Calculated properties

Compound, Symmetry, System, Method, Electron affinity [eV]
Sr4Ga(CN2)N3(001) slab, No. 14, "terminated by half a plane of Sr, with half a plane of Sr, N, 2 N, Sr, SrGaCN, N, N, SrGaCN, Sr, 2 N, N and 2 Sr beneath, from the bulk band edges", DFT-r2SCAN, 0.2
Sr3Sn2O7 (strontium tin oxide), No. 139, "(100)-oriented surface, Sr3Sn2O7-terminated, with Sr3Sn2O7 beneath, from the bulk band edges", DFT-HSE06, 1.7